Computed values

DFT-HSE06 predicts that orthorhombic Cu3NbS2Te2 (space group Cmm2) has a theoretical lowest direct band-gap energy E_dir of 2.228 eV.